Computed values

| compound | system | functional | remark | result |
|---|---|---|---|---|
| hcp Ru(0001) / 1 atomic plane of bcc Mo(110) / hcp Ru(0001) junction | written from the bottom layer up, lattice-matched with 15:14:15 surface cells, strains up to 1.8%, close-packed rows misoriented by 11° at the lower interface and 11° at the upper | r2SCAN | this method missed its lab check; an idealized interface; a layer is distorted or partly rebuilt | thermodynamic work of adhesion, Mo/upper Ru interface 5.58 J m⁻² |
| (0001)/(111)-oriented Ru(hcp)/Rh(fcc) interface | listed from the bottom up, strained by up to 0.3%, each crystal's close-packed rows turned from the last one's by 22° | r2SCAN | this method missed its lab check; an idealized interface; it has moments that may be an artifact | work of adhesion between the lower Ru and the upper Rh 4.55 J m⁻² |
| (0001)/(111)-oriented Ru(hcp)/Ir(fcc) interface | bottom-to-top order, ≤0.3% strain, close-packed directions aligned | PBEsol | the same calculation in r2SCAN missed its lab check; an idealized interface | work of adhesion between the lower Ru and the upper Ir 5.86 J m⁻² |
| fcc Cu(111) / Mo-terminated A15 Mo3Al(001) junction | ordered bottom → top, 18:4 lateral supercell, strained ≤2.2%, close-packed directions in parallel | r2SCAN | this method missed its lab check; an idealized interface | work of adhesion between lower Cu and upper Mo<sub>3</sub>Al 3.64 J m⁻² |
| Pd3Si-terminated Fe2P-type Pd2Si(0001) / 7 atomic planes of N-terminated rock-salt TiN(111) / Pd3Si-terminated Fe2P-type Pd2Si(0001) junction | bottom-to-top order, 3:13:3 commensurate interface supercell (surface cells per layer), max. strain 2.6%, layer-to-layer twist of close-packed rows 7°, then 7°, top electrode twinned with respect to the bottom one | RPBE | the same calculation in r2SCAN missed its lab check; an idealized interface | work of adhesion at the upper TiN/Pd<sub>2</sub>Si interface 0.73 J m⁻² |
| bcc Mo(110) / C2/m Al8Mo3(010) junction | layers listed bottom to top, 26:2 commensurate supercell, up to 1.5% strain, close-packed directions misaligned by 16° between successive crystals | r2SCAN | this method missed its lab check; an idealized interface; it has moments that may be an artifact | work of adhesion between lower Mo and upper Al<sub>8</sub>Mo<sub>3</sub> 3.81 J m⁻² |
| heterostructure of two (110)-oriented body-centered cubic molybdenum leads separated by 4 atomic planes of (001)-oriented TaN in the rock-salt structure | written from the bottom layer up, lattice-matched with 7:5:7 surface cells, strains up to 0.9%, close-packed rows misoriented by 9° at the lower interface and 9° at the upper | r2SCAN | this method missed its lab check; an idealized interface | W<sub>a</sub> of the upper Mo/TaN interface 3.47 J m⁻² |
| fcc Cu(111) / D023 Al3Zr(114) junction | layers listed bottom to top, 22:2 commensurate supercell, up to 2.1% strain, close-packed directions misaligned by 7° between successive crystals | RPBE | the same calculation in r2SCAN missed its lab check; an idealized interface | work of adhesion between lower Cu and upper Al<sub>3</sub>Zr 2.12 J m⁻² |